* cleavage of the W–O bond by H3PO4 in water for the WO2(OH)-OWO2OH cluster model of WO3, 2 additional explicit waters, etchant concentration 1 mol L⁻¹, via initial coordination of the entering ligand to the metal, not the lowest route located: r2SCAN-D4/SMD//B3LYP-D4 (remark: this method missed its lab check; rough, as a constrained structure stands in for a saddle; the metal has fewer neighbors than in many solids, so may react far more easily than its film; the metal may hold too few waters; ωB97M-V's barriers on metals are below measured ones; forms with a further bridge, which can be much lower, were left out) effective activation Gibbs energy at 25 °C (maximum rise above the lowest preceding minimum, reactants included) 42.2 kJ mol⁻¹
* h-boron nitride (space group P63/mmc), vacancy–N defect pair (VB–NB), at the measured lattice, charge 0, spin 1/2, about Cs symmetry, nucleus: N with 3 B at 1.44 to 1.49 Å, 2.46 Å from the atom with the most spin: DD-PBE0 on HSE06 geometries ¹⁴N Fermi contact hyperfine constant 9.38 MHz, ¹⁴N dipolar HFCC A_dip (A∥ = A_iso + 2A_dip) 1.47 MHz, spin density integrated over the atom's Voronoi cell 0.023 electrons
* amorphous oxide of Ga and Zn in the atomic ratio 1:5, Zn atom (bonded to 5 O; to 4 O without the defect; 2.48 Å from the defect) at interstitial H (charge -1; as a hydroxyl; nearest metals Zn at 2.3 Å, Zn at 2.4 Å, Zn at 2.5 Å, Ga at 2.5 Å and Zn at 2.7 Å): r²SCAN (remark: such values missed their lab check; a learned potential made the glass; metals trap two of the electrons, and in HSE06 such forms are almost never as stable as charge +1; includes a lasting rearrangement of the glass) QCC C_Q for Zn-67 14.7 MHz, electric field gradient asymmetry parameter 0.45
* c-In₂O₃, erbium atom occupying an indium lattice site, C2 site of the In sublattice, net charge +2, 1x10^20 defects per cm^3, ignoring scattering by free electrons and holes: r2SCAN + T-matrix and Boltzmann transport (remark: this method missed its lab check on dopants that give free carriers; the defect's scattering is probably a little low) phonon thermal conductivity at 300 K with mean free paths limited to 20 nm by boundary scattering 3.25 W/m·K, phonon thermal conductivity at 300 K with mean free paths limited to 100 nm by boundary scattering 5.13 W/m·K, phonon thermal conductivity at 300 K with mean free paths limited to 1000 nm by boundary scattering 8.49 W/m·K
* gas-phase oxidative addition Ru(cymene) + HF → RuH(cymene)F, cymene: p-cymene: ωB97M-V//ωB97X-D3(BJ) (ωB97X-V for some structures) (remark: this method missed its lab check on transition metals' reaction enthalpies) enthalpy of reaction at 298 K -171.4 kJ mol⁻¹, free enthalpy of reaction ΔrG at 100 °C and 1 bar -112.2 kJ mol⁻¹, free enthalpy of reaction ΔrG at 200 °C and 1 bar -95.8 kJ mol⁻¹, free enthalpy of reaction ΔrG at 300 °C and 1 bar -79.4 kJ mol⁻¹, free enthalpy of reaction ΔrG at 400 °C and 1 bar -63.0 kJ mol⁻¹
* surface step CH3NC(CH3)NCH2* + O* → CH3NC(CH3)NCH* + OH* on the (111) face of copper: r2SCAN+rVV10//rev-vdW-DF2 (remark: the same calculation in rev-vdW-DF2 missed its lab check) barrier height from the separately adsorbed reactants 0.94 eV
* amorphous In-Ga oxide (In:Ga = 2:1), O atom (neighbours Ga at 1.88 Å (which has 4 O), In at 2.22 Å (5 O), In at 2.26 Å (5 O); 3.93 Å from the defect) at an O vacancy holding one H (charge +1; as H on metal; the missing O was bonded to 4 In; nearest metals In at 2.0 Å, In at 2.3 Å, In at 2.4 Å, In at 2.5 Å and In at 3.3 Å): HSE06 ΔSCF on r2SCAN geometries (remark: not checked against measurements; a learned potential made the glass; includes a lasting rearrangement of the glass; without the cell's charged background, about 0.2 eV higher per unit of positive charge) O 1s chemical shift in binding energy, referenced to the average of all O sites in the defect-free film -0.33 eV
* TiTaN2 (space group I41/amd), vacancy-mediated migration of Pd, ordered compound, not a random alloy, X_N–V_N pair (X = migrating atom): RPBE on r2SCAN geometries (remark: the same calculation in r2SCAN missed its lab check) activation energy of diffusion at a fixed vacancy concentration 2.21 eV
* silicon carbide (space group F-43m), boron on the silicon sublattice at the C-core 90° Shockley partial dislocation, Burgers vector 1/6⟨112⟩, line along ⟨110⟩, glide plane (111), core structure: glide set, with the double-period reconstruction, one defect per 12.3 Å of line: r²SCAN (remark: not checked against measurements) ε(+1/0) − E_VBM,bulk at the core 0.56 eV, ε(0/-1) − E_VBM,bulk at the core 1.04 eV, charge transition level ε(+1/0) in the bulk, relative to the VBM 0.01 eV, charge transition level ε(0/-1) in the bulk, relative to the VBM 0.13 eV
* amorphous indium gallium zinc oxide with an atomic ratio of In:Ga:Zn = 1:4:1, H atom (neighbours Ga at 1.61 Å (which has 3 O), Ga at 2.05 Å (4 O); nearest O at 2.51 and 2.55 Å) at an O vacancy holding two H (charge +2; as one H on metal and a hydroxyl; the missing O was bonded to 2 Ga and 1 Zn; nearest metals Ga at 1.8 Å, Ga at 1.9 Å, Zn at 2.6 Å, Ga at 2.9 Å and Ga at 3.7 Å): LAK on r2SCAN geometries (remark: such values missed their lab check, which had only other elements; a learned potential made the glass) C_Q (e²qQ/h) of ²H 0.083 MHz, electric field gradient asymmetry parameter 0.04
* HI(ads) → H(ads) + I(ads) over Ru(0001) at 6.9 nm⁻² CH3 precoverage, slab cell with a surface area of 1.02 nm²: RPBE//rev-vdW-DF2 (remark: the saddle has no imaginary mode on a rigid slab; the clean surface's value is doubtful; the saddle is mainly another motion than the bond's breaking; it binds differently on the clean surface) difference in gas-referenced transition-state energy between the covered and clean surfaces (covered − clean) 0.97 eV
* HfSi(210) surface reaction SiBrCl3* → SiCl3* + Br* (Si-terminated slab, cell edges b < c < a): r2SCAN+rVV10//rev-vdW-DF2 (remark: the same calculation in rev-vdW-DF2 missed its lab check; the path may rise further; only an estimate, as no saddle converged) transition-state energy relative to the adsorbed reactant 0.25 eV, transition-state energy referenced to the vapor-phase reactant -0.53 eV
* solid Tl(acac), molecular crystal, space group Iba2, 4 formula units per primitive cell: rev-vdW-DF2 dens. 3.240 g/cm3, min(a, b, c) 5.473 Å, middle lattice constant 11.028 Å, length of the longest crystallographic axis 20.618 Å, wavenumber of the softest optical mode at Γ 25 cm⁻¹
* rutile tin dioxide, Pt-for-Sn substitution (PtSn), charge +1, spin 1/2, about D2h symmetry, nucleus: Sn with 6 O at 2.06 to 2.07 Å, 4.77 Å from the atom with the most spin, mean of 4 alike: DD-PBE0 on HSE06 geometries spin density integrated over the atom's Voronoi cell 0.000 electrons
* cubic Y2O3 (space group Ia-3), Zr on Y's site next to a vacancy of O, charge 0, spin 1/2, on the Y site with 6 O at a mean 2.28 Å, about C1 symmetry, nucleus: Y with 5 O at 2.23 to 2.32 Å, 4.3 Å from the atom with the most spin: HSE (remark: the isotropic part lacks core polarization) ⁸⁹Y isotropic hyperfine coupling constant -35.3 MHz, ⁸⁹Y dipolar hyperfine coupling constant T (A∥ = A_iso + 2T) -3.81 MHz
* diamond-cubic germanium (space group Fd-3m), C–Bi defect pair (CGe–BiGe), total magnetic moment 0 μB for q = +1 and 1 μB for q = 0: DD-r2SCAN + one-dimensional multiphonon theory with HSE06 coupling (remark: from an extrapolated curve; such values missed their lab check badly, and real capture can be far faster) σn(T = 300 K) for direct multiphonon capture of an electron at a defect of charge +1 4e-14 cm²
* alpha-alumina (space group R-3c), Y–Ca defect pair (YAl–CaAl), charge 0, spin 1/2, about C1 symmetry, nucleus: O with 2 Al at 1.84 to 1.91 Å, 1 Y at 2.10 Å and 1 Ca at 2.23 Å, 2.26 Å from the atom with the most spin: HSE principal component of A(¹⁷O) with the smallest absolute value -10.0 MHz, principal component of A(¹⁷O) with the second-largest magnitude -10.4 MHz, oxygen-17 hyperfine interaction tensor eigenvalue farthest from zero -146 MHz, core-polarization contribution to the ¹⁷O isotropic hyperfine coupling constant 37.5 MHz
* ZrF2–F bond-breaking step ZrF3* → ZrF2* + F* on Al-terminated D023-ZrAl3(110): optB88-vdW//rev-vdW-DF2 (remark: the same calculation in rev-vdW-DF2 missed its lab check) transition-state energy relative to the adsorbed reactant 0.69 eV
* chd adsorbed on Mo/Si-terminated tetragonal MoSi2(110), chd: 1,3-cyclohexadiene: rev-vdW-DF2 (remark: this method missed its lab check on binding energies) Gibbs adsorption energy within the harmonic approximation at 200 °C and 10 Pa -0.53 eV, Gibbs adsorption energy within the harmonic approximation at 300 °C and 10 Pa -0.24 eV, Gibbs adsorption energy within the harmonic approximation at 400 °C and 10 Pa 0.06 eV
* substitutional Zr at a top-layer Ni site of the Ni-terminated δ-Ni2Si(100) surface, lattice parameters b < a < c: BEEF-vdW on rescaled rev-vdW-DF2 geometries (remark: the same calculation in rev-vdW-DF2 missed its lab check on pure metals; the clean slab may be magnetic) formation energy of substitutional Zr on the Ni site, referenced to solid Zr and ferromagnetic solid Ni -0.07 eV
* hafnium nitride (space group Fm-3m), I at a vacancy trap on the Hf sublattice, I adjacent to 6 N and 12 Hf, including the cost of creating the Hf vacancy, relative to gas-phase I2 and pure hafnium: PBEsol on rescaled r2SCAN geometries (remark: not checked against measurements) dissolution energy neglecting zero-point vibrations 8.98 eV, energy of solution corrected for zero-point vibrations using r2SCAN frequencies 9.00 eV
* reaction Mo(PhEt)2* → Mo(cyclo[C(CHCH3)CHCHCHCHCH])(PhEt)* + H* on Mo(321) precovered with 5.4 CO per nm², 1.67 nm² cell, PhEt: ethylbenzene: rev-vdW-DF2 (remark: this method missed its lab check on clean surfaces' barriers; the barrier may be too low, as DFT didn't follow the whole path) transition-state energy referenced to the vapor-phase reactant -3.48 eV, difference in gas-referenced transition-state energy between the covered and clean surfaces (covered − clean) 1.85 eV
* near-interface arsenic vacancy in the Al2O3/In-terminated InAs(001) stack, 2.0 Å from interface 1 toward the InAs bulk, top cation-terminated (001) InAs/Al2O3 boundary, bonds to 4 In: r²SCAN (remark: one site in one model; one charge is only metastable; includes a wider rearrangement of the stack; the defect moves or rebonds away from this site; a charge may be bound only by the small cell; the same calculation in HSE06 missed its lab check) 0/-1 trap level above the InAs valence band edge 0.73 eV
* amorphous oxide of In and Ga in the atomic ratio 1:2, In atom (bonded to 6 O; to 5 O without the defect; 3.36 Å from the defect) at interstitial H (charge -1; as H on metal; nearest metals Ga at 1.5 Å, Ga at 2.8 Å, Ga at 3.0 Å, Ga at 3.3 Å and In at 3.4 Å): r²SCAN (remark: not checked against measurements; a learned potential made the glass; usually not the lowest form at this charge; without the cell's charged background, about 0.2 eV higher per unit of positive charge; with the core hole its sign may differ) initial-state In 1s binding energy relative to the average for indium in the defect-free film 0.17 eV, initial-state ΔBE(In 1s) vs. the same atom without the defect -0.23 eV
* AlH3(N(CH3)3) adsorbed on Al/Ni-terminated NiAl(110) precovered with 3.0 Me-amd per nm², 1.64 nm² cell, Me-amd: N,N'-dimethylacetamidinate: r2SCAN+rVV10//rev-vdW-DF2 (remark: a rough estimate, and no saddle) penetration barrier through the adlayer, relative to the gas-phase molecule 0.53 eV
* niobium diboride (space group P6/mmm), vacancy-mediated migration of Re, substituting for Nb, as a complex with a vacant Nb site: RPBE on r2SCAN geometries (remark: not checked against measurements; activation energies built on it missed their lab check) in-plane migration barrier, (001) plane 4.94 eV, upper bound on the migration barrier for three-dimensional diffusion 7.54 eV, highest saddle-point energy for solute jumps, relative to the most stable solute–vacancy pair 4.11 eV
* rock-salt lead selenide (space group Fm-3m), N-for-Se substitution (NSe): r2SCAN+rVV10 with HSE06 band edges (remark: this method missed its lab check) maximum stable charge state, q_max 0.00 e, lower limit of the stable charge states -1 e
* polar o-Hf0.5Zr0.5O2 with 3.12% of the cations replaced by Zn and 1.56% of the O sites left vacant as compensation, uniform cation-plane-crossing switching path through Pbcm (oxygen crosses), (001) film, ε_biax = -2%, one quasirandom Zr16Hf15ZnO63 cell: r2SCAN+rVV10 mean distance moved by the anions relative to the cations 0.686 Å, effective charge per anion over the polarization reversal path -1.95 e
* amorphous oxide of Ga and Zn in the atomic ratio 2:1, O atom (bonded to 2 Ga and 1 Zn; 3.24 Å from the defect) at an O vacancy (charge 0; the missing O was bonded to 2 Ga and 1 Zn; nearest metals Ga at 1.4 Å, Ga at 1.7 Å, Zn at 2.1 Å, Ga at 3.5 Å and Ga at 3.8 Å): r²SCAN (remark: not checked against measurements; a learned potential made the glass; with the core hole its sign may differ) initial-state O 1s binding energy relative to the average for oxygen in the defect-free film -0.75 eV, initial-state ΔBE(O 1s) vs. the same atom without the defect -0.15 eV
* InGaZnO4 (space group P2/m), Si on Ga's site next to Zn on Ga's site, with its cations ordered, net spin 1 μB at charge +1 and 0 μB at charge 0: HSE (+/0) CTL above the VBM 0.32 eV, (+/0) CTL below the CBM 2.70 eV
* alpha-quartz SiO2 (space group P3221), C on O's site next to interstitial K, charge +1, spin 1, about C1 symmetry, nucleus: O with 2 Si at 1.61 to 1.62 Å, 2.71 Å from the atom with the most spin: r2SCAN on HSE06 geometries ¹⁷O quadrupole coupling constant -5.18 MHz, spin density integrated over the atom's Voronoi cell 0.047 electrons
* amorphous oxide of Ga and Zn in the atomic ratio 1:1, Zn atom (with a share of the trapped electrons; neighbours O at 1.95, 1.98 and 2.08 Å; nearest metal Ga at 2.37 Å; 4.7 Å from the defect) at an O vacancy holding one H (charge -1; as H on metal; the missing O was bonded to 1 Ga and 2 Zn; nearest metals Zn at 1.5 Å, Zn at 2.1 Å, Ga at 2.7 Å, Ga at 2.9 Å and Ga at 3.4 Å): LAK on r2SCAN geometries (remark: such values missed their lab check; a learned potential made the glass; metals trap two of the electrons) QCC C_Q for Zn-67 16.9 MHz, electric field gradient asymmetry parameter 0.84